Calculated properties

[HSE] interstitially incorporated O₂ molecule in underdense amorphous InGaZnO₄ (density 5.53 g cm⁻³), at a site beside a void where it rests at charge 0 as a triplet O2 molecule, with O bonded to no metal, and O bonded to no metal (remark: a learned potential made the glass; not checked against measurements, and a related check on crystals missed; one site in one model; includes a lasting rearrangement of the glass): effective correlation energy U_eff = 0.75 eV
[r²SCAN] additional F atom in a-Ta₃₆Si₁₄N₅₀, in one cell, at the highest saddle of the easiest endless path, with nearby atoms Si 1.88, Ta 2.07, Si 2.16 Å away (remark: a learned potential made the glass): Bader effective charge of F = -0.85 e, approximate partial volume of F = 0.5 Å^3, max. host atom displacement (N moves most) = 0.67 angstrom
[r²SCAN+rVV10] adsorbed XeF₂ on hydroxylated alpha-Al₂O₃(0001), 15.3 bridging OH/nm², coverage 0.73 per nm², intact: E_def(surface) = 0.15 eV, molecular deformation energy on adsorption = 0.03 eV, interaction energy of the strained adsorbate and surface in the distortion/interaction analysis = -0.74 eV, dispersion component of the adsorption energy from the nonlocal correlation functional = -0.22 eV, adsorption ΔZPE = 0.01 eV, highest adsorbate harmonic frequency = 526 1/cm
[RPBE//rev-vdW-DF2] CH₃CH(CH₃)C(CH₃)CH₃(a) → CH₃C(CH₃)C(CH₃)CH₃(a) + H(a) on the Ru(10-11) facet (remark: not checked against measurements): ΔE_rxn (species adsorbed separately) = -0.49 eV
[a mean-field microkinetic model on rev-vdW-DF2 (worse than guessing on published processes)] thermal ALD of Ni2Si on Ni-terminated δ-Ni2Si(100) (axes b < a < c) from Ni(dmap)2, then Si2Cl6, then H2, doses: 10 Pa for 2 s then 100 Pa for 10 s then 100 Pa for 10 s, with 5 s purges, dmap: 1-dimethylamino-2-propoxide (remark: this model missed its lab check; growth from the precursor alone may be false; the model has no sink for the precursor's carbon, so any that stays limits growth; some by-products' volatility is assumed; rests on which adsorbates are assumed to crowd each other; the precursor may go on decomposing, so the real window may end far lower; the film may be impure; the window has gaps; a dose's limit may be the assumed depth at some temperatures): ALD window lower temperature limit, 50–400 °C scan = 250 °C
[rev-vdW-DF2] Ta(CH₃OH)(CH₃O)(NH)(ads) on nitrogen-terminated ε-TaN(10-11): total net Bader charge summed over the adsorbate atoms = -0.19 e, ΔΦ upon adsorption (1 adsorbate per 1.12 nm²) = -1.25 eV, largest harmonic frequency of the adsorbed species = 3321 1/cm
[HSE06-D3(BJ)//r²SCAN+rVV10 with a ωB97M-V cluster correction] Si0.5Ge0.5(100)-(2×1), with one F on each dimer atom, etch step (*Ge)SiF3 + HF(g) → *GeH + SiF4(g) (HF breaking the last Si-Ge back bond; once the site has reacted with 2 F2), at a site where one Si atom starts bonded to F at 1.56, F at 1.59, F at 1.59, Ge at 2.36 Å, 1.22 nm² cell (remark: not checked against measurements; one random arrangement of the alloy): adsorption energy E_ads prior to reaction, with negative values for exothermic adsorption = -0.43 eV
[transition-state theory on rev-vdW-DF2//r²SCAN+rVV10] clean Cu(100), (dimethylamino)trimethylsilane adsorbed, 1.01 nm² cell (remark: this method missed its lab check on desorption): Arrhenius desorption activation energy of the intact molecule at 250 °C = 0.70 eV, log10 k_des (k_des in s⁻¹) for desorption of the intact molecule at 150 °C = 9.6, log10 k_des (k_des in s⁻¹) for desorption of the intact molecule at 250 °C = 11.2, log10 k_des (k_des in s⁻¹) for desorption of the intact molecule at 350 °C = 12.2, log10 k_des (k_des in s⁻¹) for desorption of the intact molecule at 450 °C = 13.0
[ωB97X-D3(BJ)] gaseous RhS2⁺, triplet, rearranged, cation of: rhodium disulfide (remark: a ground state's spin is unsure): harmonic vibrational frequency of mode 1 of 3 (ascending order) = 289 1/cm, harmonic vibrational frequency of mode 2 of 3 (ascending order) = 364 1/cm, harmonic vibrational frequency of mode 3 of 3 (ascending order) = 726 1/cm
[HSE06 on r²SCAN geometries] amorphous In-Ga-Zn oxide (In:Ga:Zn = 1:4:1), O atom (neighbours Ga at 1.83 Å (which has 4 O), Zn at 1.95 Å (4 O), Ga at 1.96 Å (3 O); 2.96 Å from the defect) at an O vacancy holding one H (charge -1; as H on metal; the missing O was bonded to 1 In and 2 Ga; nearest metals Ga at 1.5 Å, In at 1.6 Å, Ga at 2.3 Å, Ga at 3.3 Å and Zn at 3.6 Å) (remark: such values missed their lab check; a learned potential made the glass; metals trap two of the electrons, and in HSE06 such forms are almost never as stable as charge +1): ¹⁷O quadrupole coupling constant (C_Q) = 6.37 MHz, ηQ = 0.52
[r²SCAN+rVV10] TiI4 adsorbed on bare Mo(110), coverage 0.89 per nm², intact (remark: partly dissociated, with a bond stretched by over 18%; at best metastable, as a reacted form is lower in r2SCAN+rVV10): E_def(surface) = 0.29 eV, molecular deformation energy on adsorption = 3.66 eV, interaction energy of the strained adsorbate and surface in the distortion/interaction analysis = -10.26 eV, dispersion component of the adsorption energy from the nonlocal correlation functional = -1.17 eV, adsorption ΔZPE = 0.01 eV, highest adsorbate harmonic frequency = 276 1/cm
[r²SCAN+rVV10] hydroxylated monoclinic HfO2(001), with 7.6 bridging OH per nm², after replacing 0.9 OH per nm² by Br, 1.05 nm² cell: back bonds broken per computational cell = 0.0